{"compound": "Rh2PtCu", "space_group": "I-4m2, #119", "method": "r²SCAN", "real part of the dielectric function at 633 nm": -30, "Im(ε) at 633 nm": 37}
{"compound": "ordered W0.5Mo0.5Te2", "space_group": "Cmm2, #35", "method": "r2SCAN+rVV10", "theoretical direct band gap deformation potential ∂E_g,dir/∂ln V [eV]": -0.84, "bulk modulus [GPa]": 30.3}
{"compound": "CaGaGe", "space_group": "P6_3/mmc, #194", "method": "r²SCAN", "bulk modulus K [GPa]": 55}
{"compound": "Ca5In2Ge", "space_group": "I4/mcm, #140", "method": "r²SCAN", "avg. Bader charge (Ca) [e]": 1.30, "avg. Bader charge (In) [e]": -1.93, "avg. Bader charge (Ge) [e]": -2.62}
{"compound": "RbInSn2Cl6", "space_group": "C2/c", "system": "119Sn Mössbauer spectrum", "method": "r2SCAN+rVV10", "Sn Mössbauer shift δ (w.r.t. CaSnO3 or SnO2) [mm/s]": 3.49, "quadrupolar splitting for Sn [mm/s]": 1.30, "principal EFG component V_zz at the Sn site [×10²¹ V/m²]": -15.7, "electric field gradient asymmetry η at the tin nucleus": 0.14}
{"compound": "La4PN2", "space_group": "Cmcm, #63", "method": "r²SCAN", "saturation magnetic polarisation J_s [T]": 0.029, "spin polarisation P(E_F) [%]": -25}
{"compound": "Fr2Na3H5", "space_group": "C2/m, #12", "method": "r²SCAN", "r2SCAN band gap without spin-orbit coupling [eV]": 3.49}
{"compound": "Sr6MgIn", "space_group": "I4/mmm, #139", "method": "r²SCAN", "average QTAIM atomic volume of Sr [Å^3]": 40.2, "average QTAIM atomic volume of Mg [Å^3]": 56.9, "average QTAIM atomic volume of In [Å^3]": 65.2}
{"compound": "TbP", "space_group": "Fm-3m", "method": "r²SCAN", "Fermi-level DOS projected onto Tb 5d orbitals (per eV per Tb atom)": 0.076, "Fermi-level DOS projected onto P 3p orbitals (per eV per P atom)": 0.084}
{"compound": "Ni2PdZn3", "space_group": "P4/mmm, #123", "method": "r²SCAN", "remark": "metallic, and in good metals electrons carry most of the heat", "Pugh ratio (K/G)": 2.82, "speed of sound (longitudinal) [km s⁻¹]": 5.12, "transverse speed of sound [km s⁻¹]": 2.51, "average speed of sound [km s⁻¹]": 2.82, "T_Debye [K]": 363, "κ_L,min [W m-1 K-1]": 1.1}
{"compound": "Ag2HgGeSe4", "space_group": "I-42m", "method": "r2SCAN+rVV10", "avg. Bader charge (Ag) [e]": 0.33, "avg. Bader charge (Hg) [e]": 0.45, "avg. Bader charge (Ge) [e]": 1.03, "avg. Bader charge (Se) [e]": -0.53}
{"compound": "ScRu3Ga2", "space_group": "P-3m1, #164", "method": "r²SCAN", "spectral position of the reflectivity minimum [nm]": 550, "dip reflectance [%]": 38}
{"compound": "ScRh3Al2", "space_group": "P-3m1, #164", "method": "r²SCAN", "bulk modulus K [GPa]": 189}
{"compound": "potassium aluminum tetrafluoride", "space_group": "P2_1/m, #11", "method": "r²SCAN", "VB1–VB2 splitting [eV]": 0.00}
{"compound": "K2Mg(SeO4)2·6H2O", "space_group": "P2_1/c, #14", "method": "r²SCAN", "modulus of the magnesium nuclear quadrupole coupling e²Qq/h [MHz]": 5.61, "highest nuclear quadrupole resonance frequency of magnesium [MHz]": 1.67, "principal EFG component V_zz at the Se site [×10²¹ V/m²]": -1.70, "electric field gradient asymmetry η at the selenium nucleus": 0.63}
{"compound": "beta-divanadium hydride", "space_group": "C2/m, #12", "method": "r²SCAN", "principal EFG component V_zz at the V site [×10²¹ V/m²]": 0.38, "electric field gradient asymmetry η at the vanadium nucleus": 0.12, "modulus of the vanadium nuclear quadrupole coupling e²Qq/h [MHz]": 0.482, "highest nuclear quadrupole resonance frequency of vanadium [MHz]": 0.103, "principal EFG component V_zz at the H site [×10²¹ V/m²]": 1.22, "electric field gradient asymmetry η at the hydrogen nucleus": 0.01}
{"compound": "ZrTi2Te", "space_group": "Cmcm", "method": "r²SCAN", "shear modulus G [GPa]": 56.2, "Young modulus [GPa]": 146, "Poisson's ratio": 0.30, "mass per unit volume [g/cm³]": 6.56, "bulk modulus [GPa]": 120, "universal elastic anisotropy index": 0.31}
{"compound": "CeBi2NpO8", "space_group": "P-1", "method": "HSE06", "theoretical minimum direct energy gap [eV]": 2.11}
{"compound": "nickelphosphide (trinickel phosphide)", "method": "r²SCAN", "small-sphere absorption in water over the 400–700 nm range [μm²/μm³]": 18, "small-sphere absorption in water over the 700–1350 nm range [μm²/μm³]": 5.4}
{"compound": "La6C2NS3", "space_group": "C2/m, #12", "method": "r²SCAN", "remark": "metallic, and in good metals electrons carry most of the heat", "Pugh ratio (K/G)": 1.84, "speed of sound (longitudinal) [km s⁻¹]": 5.29, "transverse speed of sound [km s⁻¹]": 2.97, "average speed of sound [km s⁻¹]": 3.31, "T_Debye [K]": 346, "κ_L,min [W m-1 K-1]": 0.77}
{"compound": "CaCo2P2", "space_group": "I4/mmm", "method": "r²SCAN", "⟨ε_2^inter⟩ (800–2500 nm)": 18}
{"compound": "Nb2FeCo3", "space_group": "P63/mmc", "method": "r²SCAN", "Fermi-level DOS projected onto Nb 4d orbitals (per eV per Nb atom)": 1.31, "Fermi-level DOS projected onto Fe 3d orbitals (per eV per Fe atom)": 0.44, "Fermi-level DOS projected onto Co 3d orbitals (per eV per Co atom)": 0.96}
{"compound": "Y3ZrAl8", "space_group": "P3m1, #156", "method": "r²SCAN", "imaginary part of the interband dielectric function at 3 eV": 20, "imaginary part of the interband dielectric function at 5 eV": 8.9}
{"compound": "BaYb2Si3O10", "space_group": "P2_1/m, #11", "method": "r²SCAN", "magnetic moment [Bohr magnetons per atom]": 0.0}
{"compound": "shannonite (dilead oxycarbonate)", "method": "r²SCAN", "average QTAIM atomic volume of Pb [Å^3]": 25.9, "average QTAIM atomic volume of C [Å^3]": 3.3, "average QTAIM atomic volume of O [Å^3]": 14.4}
{"compound": "La3Ru2Ga7", "space_group": "Cmmm", "method": "r²SCAN", "CIE 1976 lightness": 75, "CIELAB red-green coordinate a*": 1, "CIELAB b* (+ yellow, − blue)": 0.00, "chroma in the CIE L*a*b* colour space": 1}
{"compound": "TiPd4Zn3", "space_group": "I4/mmm", "method": "r²SCAN", "elastic constant C11 [GPa]": 213, "elastic constant C12 [GPa]": 138, "elastic constant C13 [GPa]": 142, "elastic constant C33 [GPa]": 206, "elastic constant C44 [GPa]": 87.9, "elastic constant C66 [GPa]": 90.4}
{"compound": "Sc5CuAu4", "space_group": "P4/mmm", "method": "r²SCAN", "NN Sc–Cu separation [Å]": 2.84, "NN Sc–Au separation [Å]": 2.91}
{"compound": "K2AuOH", "space_group": "P2_1/m, #11", "method": "HSE06", "theoretical minimum direct energy gap [eV]": 3.16, "theoretical band gap in the presence of spin-orbit coupling [eV]": 2.69, "theoretical smallest same-k valence-to-conduction gap with SOC [eV]": 3.08}
{"compound": "BaAgZn2", "space_group": "R3m, #160", "method": "r²SCAN", "barium 5p occupation number per atom": 6.0, "centre of gravity of the occupied Ba 5p states with respect to the Fermi energy [eV]": -14.28, "silver 4d occupation number per atom": 9.9, "centre of gravity of the occupied Ag 4d states with respect to the Fermi energy [eV]": -5.16, "zinc 3d occupation number per atom": 10, "centre of gravity of the occupied Zn 3d states with respect to the Fermi energy [eV]": -7.45}
{"compound": "CsUO3Cl", "space_group": "P2_1/m, #11", "method": "r2SCAN with spin–orbit coupling", "spin splitting of the valence band [meV]": 0.00, "linear spin-splitting coefficient for holes [eV Å]": 0.00, "conduction-band spin splitting [meV]": 0.00, "conduction band spin splitting parameter α_c [eV Å]": 0.00}
{"compound": "Ba2Pt6InSi", "space_group": "C2/m", "method": "r²SCAN", "bulk modulus K [GPa]": 99}